AgNiVO$_{4}$ (R$\bar{3}$); DFT-HSE06; computed smallest direct band-gap energy E$_{g}$,dir: 3.67 eV
(001)-oriented FeAl surface (P4/mmm); DFT-r2SCAN; specific surface energy: 2.5 J m⁻²
Sr$_{4}$Ag$_{6}$MgHg(AsO$_{4}$)$_{6}$ (P$\bar{1}$); r2SCANh; ΔH$_{f}$: -1.6 eV per atom
Y$_{2}$Co$_{3}$Ga (R$\bar{3}$m); DFT-r2SCAN; rigidity modulus: 46 GPa; E: 120 GPa
(01$\bar{1}$8)-oriented Zr$_{3}$WRe$_{5}$ surface (R$\bar{3}$m); DFT-r2SCAN; specific surface energy: 3.0 J m⁻²
Li4CuB4 (P-3m1); r2SCAN+rVV10; magnetic moment per atom: 0.0 μB per atom
Sc$_{2}$CoIn (Fm$\bar{3}$m); DFT-r2SCAN; magnetic moment per atom: 0.0 μB per atom
K2AgSbO4 (P4/mmm), elements: metals; DFT-r2SCAN; lowest antisite pair formation energy: 1.41 eV
Rb$_{3}$Ca$_{2}$Cl$_{7}$ (I4/mmm); r2SCAN+rVV10; ρ$_{calc}$: 2.57 g cm⁻³; E$_{compound}$ − E$_{competing}$ phases: 21 meV/atom; cohesive energy: 3.91 eV per atom
MgCo$_{2}$S$_{4}$ (Fd$\bar{3}$m); DFT-r2SCAN; ρ$_{calc}$: 3.87 g cm⁻³; E$_{compound}$ − E$_{competing}$ phases: 70 meV/atom; cohesive energy: 4.04 eV per atom
Sm2O2(CO3) (C2/c); DFT-r2SCAN; bulk modulus K: 137 GPa
Al$_{3}$VO$_{6}$ (P2$_{1}$/m); r2SCAN+U; rigidity modulus: 91 GPa; E: 235 GPa